At the r2SCAN level, RhPb2 in I4/mcm, tetragonal shows an average DOS within approximately ±0.2 eV of the Fermi level of 0.528 states/eV per atom.
According to RPBE, IrCo (001) in C2/m, monoclinic (17.3 Å film) has an average DOS within approximately ±0.2 eV of the Fermi level of 1.406 states/eV per atom, a spin polarization P close to the Fermi level of -15.90 % and a maximum atom-resolved spin moment of 1.661 μB.
At the PBE level, MgPb (11-20) in R-3m, rhombohedral (3.6 Å film) shows an average DOS within approximately ±0.2 eV of the Fermi level of 0.656 states/eV per atom.
According to AM05, PtNiGeSi (100) in P2_1, monoclinic (9.7 Å film) has an average DOS within approximately ±0.2 eV of the Fermi level of 0.461 states/eV per atom.